First-principles data

compound  space group  case  theory  work function [eV]
Sc2Ni3Be  P63/mmc  (10-12) surface, no spin  r²SCAN  3.2
KPt2  Fd-3m, No. 227  (331) facet  r²SCAN  3.1
Zr3Al2N  P4132  (100) surface  r²SCAN  3.4
HfCoGa5  P4/mmm, No. 123  (113) facet, spin polarization neglected  r²SCAN  4.3
Hf2TiN  Cmmm, No. 65  (110) facet  r²SCAN  3.9
Tm5Sb2  Cmcm  (151) surface  r2SCAN+rVV10  3.5
HfMoAl6  P4/mmm  (101) surface  r²SCAN  4.2
CaLa2Sb2  P4/mbm, No. 127  (201) facet  r2SCAN+rVV10  3.2
SrPd2Sn2  P21/m, No. 11  (013) facet  r²SCAN  3.9
Nb3Al2N  P4132, No. 213  (310) facet  r²SCAN  4.1
La4AgTe3  P2/c, No. 13  (10-1) facet  r2SCAN+rVV10  3.0
Hf2IrGe  P21/m, No. 11  (012) facet  r²SCAN  4.3
Li2AuGa  F-43m  (110) surface  r²SCAN  3.8
VReBe4  F-43m, No. 216  (110) facet  r²SCAN  4.8
Rh2Ag  P-3m1  (01-12) surface  r²SCAN  4.6
InTe2  Cmcm  (021) surface  r²SCAN  5.2